{"formula": "amorphous SiO2 with 4.1 OH per nm²", "case": "C6H6 adsorbed, 1.45 nm² cell", "xc": "r²SCAN+rVV10", "remark": "one patch of a glass that a learned potential made; the slab has a lower form", "supercell dipole moment change due to adsorption, positive when the positive end points to the vacuum [e Å]": -0.01, "zero-point energy correction to the adsorption energy [eV]": 0.02, "adsorption entropy from harmonic vibrational frequencies at 250 °C and 1 bar [J/(mol K)]": -132}